{"formula": "ilmenite-type ZnSnO3", "sg": "R-3", "case": "(0001) surface, 4.7 Å film", "xc": "rigid-ion Morse (force field)", "surface energy [J/m2]": 0.80}
{"formula": "NiCuZnAl", "sg": "F-43m", "case": "(110) facet, 4.1 Å thick layer", "xc": "DFT (LDA)", "remark": "doubtful: it includes the strain energy of another functional's geometry", "surface energy [J/m2]": 1.98}